Nb2TiVSe8 (space group C2/m), +1.5% biaxial strain in the (001) plane | r²SCAN | near-Fermi-level density of states (DOS, window half-width ≈ 0.4 eV) 0.442 states/eV per atom | spin polarization around the Fermi energy 55.87 % | highest spin moment of any atom 1.865 Bohr magnetons
NbMoV2O8 (space group Pmmm, orthorhombic), (001)-plane biaxial strain: +1.6% | GGA-PBE | near-Fermi-level density of states (DOS, window half-width ≈ 0.4 eV) 0.538 states/eV per atom | spin polarization around the Fermi energy 63.90 % | highest spin moment of any atom 1.287 Bohr magnetons | strain energy E_s 8.109 meV atom⁻¹ | mean in-plane stress σ_∥ (positive = tensile) 7.440 GPa
TaSi5C6 (space group Pm) | GGA-PBE | near-Fermi-level density of states (DOS, window half-width ≈ 0.4 eV) 0.207 states/eV per atom
TaNSe (space group P21/c, monoclinic) | MS2 | near-Fermi-level density of states (DOS, window half-width ≈ 0.4 eV) 0.128 states/eV per atom